Task: estimate the r²SCAN+rVV10 result for a bilayer of GaSe-type In2SeTe (Se-In-In-Te from the bottom) on GaSe-type In2SeTe (Te-In-In-Se from the bottom) midway between AbbA BaaB and AbbA CbbC stacking (sites lettered from the bottom, anions in capitals) (remark: not checked against measurements).
Answer: E_rel vs. AbbA BaaB stacking 22.73 meV per unit cell and interlayer distance between facing atomic planes 3.207 Å

Task: estimate the LAK ΔSCF on r²SCAN geometries result for an O atom (of a hydroxyl; neighbours Ga at 1.88 Å (which has 4 O), In at 2.23 Å (6 O); H at 0.992 Å; 0.99 Å from the defect) at interstitial H (charge +1; as a hydroxyl; nearest metals Ga at 2.5 Å, Ga at 2.5 Å, In at 2.8 Å, In at 2.8 Å and Ga at 3.2 Å) in InGaZnO4 in the amorphous state (remark: a learned potential made the glass; includes a lasting rearrangement of the glass; without the cell's charged background, about 0.2 eV higher per unit of positive charge).
Answer: O 1s core-level shift (CLS) from the mean O binding energy in the pristine film 0.84 eV

Q: What does r²SCAN+rVV10 give for the band of the wag of CH2 bonded to C and N (mixed with the umbrella of CH3 bonded to C; 2 modes per cell) at the reacting site before the step (O)2Hf(NEtMe)2* + H2O → (O)2Hf(NEtMe)(OH)* + HNEtMe (earlier: Hf(NEtMe)4 binds at O-H and loses NEtMe as HNEtMe, then the grafted group loses NEtMe as HNEtMe to another O-H) on OH-terminated amorphous SiO2 (4.1 OH nm⁻²) (1.5 nm² cell) (remark: not checked against measurements; one small patch, and a learned potential made the glass)?
A: The integrated IR absorption intensity per cell, polarised along the surface normal is 0.3 km/mol.

Task: estimate the r²SCAN+rVV10 result for a slab of hexagonal wurtzite AlN(0001) in contact on both sides with the (0001) surface of short-circuited ruthenium electrodes (8 cation planes thick, hcp Ru strained to fit the film, abrupt single-domain model, with 1 N added for each outermost cation at its top interface, polarized away from the top interface, planes counted from the interface that the polarization points away from) (remark: not checked against measurements).
Answer: out-of-plane polar shift between the cation and anion sublattices at cation layer 1 0.51 Å, out-of-plane polar shift between the cation and anion sublattices at cation layer 2 0.57 Å, out-of-plane polar shift between the cation and anion sublattices at cation layer 3 0.58 Å, out-of-plane polar shift between the cation and anion sublattices at cation layer 4 0.58 Å, out-of-plane polar shift between the cation and anion sublattices at cation layer 5 0.58 Å and out-of-plane polar shift between the cation and anion sublattices at cation layer 6 0.59 Å

Task: estimate the r2SCAN meta-GGA result for a freestanding [0001]-oriented nanowire, 0.84 nm in diameter, of Ni2Al3 (space group P-3m1) (20 atoms per repeat, as Al12Ni8).
Answer: Fermi-level DOS per atom 0.740 states/(eV atom)

Q: What does HSE06 on r²SCAN geometries give for an O atom (bonded to 2 In and 2 Ga; 3.04 Å from the defect) at an O vacancy holding one H (charge -1; as H on metal; the missing O was bonded to 1 In, 1 Ga and 1 Zn; nearest metals In at 1.6 Å, Zn at 1.9 Å, Ga at 2.1 Å, Ga at 3.1 Å and Ga at 3.3 Å) in amorphous In-Ga-Zn-O (In:Ga:Zn = 1:2:1) (remark: such values missed their lab check; a learned potential made the glass; it may ionize in a larger cell; metals trap two of the electrons, and in HSE06 such forms are almost never as stable as charge +1; includes a lasting rearrangement of the glass)?
A: The C_Q (e²qQ/h) of ¹⁷O is 2.73 MHz.

Task: estimate the HSE06 hybrid DFT result for a defect pair of substitutional Bi and substitutional P in Ge-I (at the measured lattice, charge +1, spin 1/2, about Cs symmetry, nucleus: Ge with 4 Ge at 2.44 to 2.45 Å, 8.35 Å from the atom with the most spin, mean of 2 alike) (remark: this charge is never the stable one; the isotropic part lacks core polarization).
Answer: smallest-magnitude principal value of the ⁷³Ge hyperfine tensor -15.1 MHz, ⁷³Ge principal hyperfine coupling constant of intermediate magnitude -15.4 MHz and germanium-73 hyperfine interaction along the principal axis of strongest coupling -17.5 MHz

Q: What does RPBE on rescaled r²SCAN geometries give for the complex of off-centre F_Rh with one O interstitial in Rh (space group Fm-3m) (108-site supercell, 2.22 Å apart, sharing no host neighbours, F beside 3 Rh, O beside 3 Rh) (remark: not checked against measurements; may include binding to the vacancy beside F; the interaction reaches far, so further shells and periodic images may matter)?
A: The binding energy (positive for attraction) is 1.179 eV.

Q: What does DD-PBE0 on HSE06 geometries give for Zn on Al's site next to interstitial H in α-Al2O3 (space group R-3c) (charge -1, spin 1/2, about C3 symmetry, nucleus: O with 4 Al at 1.82 to 2.03 Å, 4.27 Å from the atom with the most spin, mean of 3 alike) (remark: this charge is never the stable one)?
A: The ¹⁷O A_iso is -1.93 MHz, the anisotropic part b of the ¹⁷O hyperfine interaction (A∥ = a_iso + 2b) is -0.43 MHz, the electric quadrupole interaction constant eQV_zz/h of O-17 is 2.21 MHz and the site spin magnetisation (Voronoi-cell integration) is 0.002 electrons.

Q: What does LAK on r²SCAN geometries give for an O atom (bonded to 1 Ga and 2 Zn; 2.97 Å from the defect) at interstitial H (charge +1; as a hydroxyl; nearest metals Ga at 2.4 Å, Ga at 2.4 Å, Zn at 2.5 Å, Zn at 2.6 Å and Zn at 2.9 Å) in amorphous Ga-Zn oxide (Ga:Zn = 1:1) (remark: such values missed their lab check; a learned potential made the glass)?
A: The C_Q (e²qQ/h) of ¹⁷O is 3.08 MHz.

Q: What does TASK give for an N vacancy with added 2 F near the interface of SiO2 on GaN(1-100) (0.5 Å into the GaN from interface 1) (remark: one site in one model; a metastable level in HSE06; its depth differs with its charge; the same calculation in HSE06 missed its lab check)?
A: The trap energy E_T − E_V for the 0/-1 transition, with respect to the GaN valence band is 2.00 eV.

Task: estimate the r2SCAN meta-GGA result for an O atom (bonded to 3 Ga; 2.67 Å from the defect) (the higher in coupling of 2 such) at an O vacancy holding two H (charge 0; as two H on metals; the missing O was bonded to 3 Ga; nearest metals Ga at 1.8 Å, Ga at 1.9 Å, Ga at 2.0 Å, Ga at 2.8 Å and Ga at 3.2 Å) in Ga2O3 in the amorphous state (remark: such values missed their lab check; a learned potential made the glass).
Answer: C_Q (e²qQ/h) of ¹⁷O 7.26 MHz and η_Q 0.44

Q: What does rev-vdW-DF2 give for P/Ti(0001) (1.9 P atoms/nm², most stable site) (remark: magnetic, but relaxed without spin)?
A: The height of the phosphorus atom over the uppermost atoms of the pristine surface is 1.49 Å, the distance between P and the closest Ti atom is 2.38 Å and the atoms-in-molecules (AIM) charge of phosphorus is -1.28 e.

Q: What does HSE06 on r²SCAN geometries give for an O atom (bonded to 4 In; 2.98 Å from the defect) at an O vacancy holding one H (charge +1; as H on metal; the missing O was bonded to 3 In; nearest metals In at 2.1 Å, In at 2.3 Å, In at 2.4 Å, Zn at 3.1 Å and In at 3.8 Å) in non-crystalline In-Zn oxide of metal composition In:Zn = 5:1 (remark: such values missed their lab check; a learned potential made the glass)?
A: The C_Q (e²qQ/h) of ¹⁷O is -2.65 MHz.

Q: What does r²SCAN+rVV10 give for the reaction Zn-O + NH3 → Zn-NH2 + H-O of one molecule with one Zn-O bond in ZnSnO3 in the amorphous state (at one 2.01 Å bond picked for a low transition state, with the attacked Zn bonded to 4 O, and the leaving O to 2 Sn and 1 Zn at angles of 98° and 132° to the bond, in the product) (remark: a learned potential made the glass; other bonds change too)?
A: The leaving-group distance d(Zn–O_lg) at the attacked Zn is 3.64 Å, the distance between the attacked Zn and the N of the molecule is 1.98 Å, the separation of the migrating hydrogen from the molecule-derived nitrogen is 3.15 Å and the internuclear distance r from the migrating H to the leaving-group O is 0.98 Å.

Q: What does r²SCAN with HSE06 band edges give for Fe on Hf's site in monoclinic HfO2 (space group P21/c) (remark: this method missed its lab check on levels)?
A: The ZPL energy for hole capture by the -2 charge state is 3.69 eV, the lattice relaxation energy for hole capture by the -2 charge state is 0.77 eV, the mean energy of the phonons coupled to hole capture by a centre of charge -2 is 68 meV, the Huang–Rhys factor (lower bound) for hole capture in the -2 charge state is 11.3, the classical barrier height E_b for nonradiative h⁺ capture at q = -2 is 2.77 eV and the full width at half maximum of the emission band at room temperature for hole capture at charge -2 is 0.58 eV.